According to TASK, C on Si's site near the interface of nitrided SiO2 on the polar faces of 4H-SiC (0.7 Å into the 4H-SiC from interface 1, the Si face, (0001), of 4H-SiC against nitrided SiO2, at a site bonded to 3 C + 1 N) (remark: one site in one model; one charge is only metastable; the same calculation in HSE06 missed its lab check) has a thermodynamic charge-state transition energy (+2/+1) measured from the valence band top of 4H-SiC of -0.61 eV.
At the TASK level, a Si dangling bond (backed by three C) with added SH near the interface of Al2O3 on 4H-SiC(0001) (0.9 Å into the 4H-SiC from interface 1, the Si face, (0001), of 4H-SiC against Al2O3) (remark: one site in one model; a metastable level in HSE06; a lower structure may be missing; the passivant also bonds to other atoms; the passivant doesn't stay bonded at the defect; the defect moves or rebonds away from this site; a nearby site is lower; a lower state of another sort isn't counted; its depth differs with its charge; the same calculation in HSE06 missed its lab check) shows a thermodynamic charge-state transition energy (+1/0) measured from the valence band top of 4H-SiC of 0.08 eV.